Calculations on the complex formed by an As-on-Ga antisite and interstitial H in gallium(III) arsenide (GaAs) (charge 0, spin 1/2, about C3v symmetry, nucleus: As with 3 Ga at 2.43 Å, 4.06 Å from the atom with the most spin) with hybrid DFT (HSE06) (remark: this charge is never the stable one; the isotropic part lacks core polarization; in a test radical the isotropic part was over 25% off the all-electron value) yield a Fermi contact hyperfine constant of ⁷⁵As of 116 MHz and an axial component T of the As-75 hyperfine tensor (A∥ = a_iso + 2T) of 19.4 MHz.